Calculated properties

(-111) face of monoclinic-phase HfO2 hydroxylated to 2.3 terminal and 2.3 bridging OH nm⁻² with 2.3 coadsorbed H2O nm⁻², O atom (bonded to Ru; accepting an H bond from O) of intact adsorbed RuO4, coverage 0.76 per nm² by PBEsol ΔSCF on r²SCAN+rVV10 geometries (remark: its lab check passed, but had no case like this; a bond of the surface opens; less sure, as electrons probably drifted into a level that the hole pulls down) -> O 1s binding energy (referenced to the vacuum level of the adsorbate-free surface, calibrated to one measured line) 535.49 eV, O 1s chemical shift referenced to the substrate's own O 1s line 0.60 eV
α-cristobalite SiO2(101) with 4.9 single silanols per nm², surface O atom (bonded to H and Si, and to In of the adsorbate; donating an H bond to O; 0.1 Å below the adsorbate-free surface's top heavy atom) beside the adsorbed product of the step O-InMe2* + NH3 → O-InMe(NH2)* + CH4 (earlier: InMe3 binds at O-H and loses Me as CH4), coverage 0.61 per nm² by PBEsol ΔSCF on r²SCAN+rVV10 geometries (remark: its lab check passed, but had no case like this; the product may have lower forms) -> O 1s binding energy (referenced to the vacuum level of the adsorbate-free surface, calibrated to one measured line) 539.18 eV, O 1s chemical shift referenced to the substrate's own O 1s line 1.24 eV
clean (0001) face of Al2O3 in the alpha phase, surface O atom (bonded to 3 Al, and to Ti of the adsorbate; 0.1 Å below the adsorbate-free surface's top heavy atom; one of 3 alike) beside intact adsorbed TiF4, coverage 0.73 per nm² by PBEsol ΔSCF on r²SCAN+rVV10 geometries (remark: its lab check passed, but had no case like this; partly dissociated, with a bond stretched by over 18%) -> O 1s binding energy (referenced to the vacuum level of the adsorbate-free surface, calibrated to one measured line) 536.49 eV, O 1s chemical shift referenced to the substrate's own O 1s line 1.03 eV
bare monoclinic ZrO2(-111), surface O atom (bonded to 2 Zr, and to S of the adsorbate; 0.2 Å above the adsorbate-free surface's top heavy atom) beside reacted SOCl2 (split into ClOS (on O and Zr) and Cl (on Zr)), coverage 0.75 per nm² by HSE06 ΔSCF on r²SCAN+rVV10 geometries (remark: its lab check passed, but had no case like this; other products may be lower) -> O 1s binding energy (referenced to the vacuum level of the adsorbate-free surface, calibrated to one measured line) 537.84 eV, O 1s chemical shift referenced to the substrate's own O 1s line 2.67 eV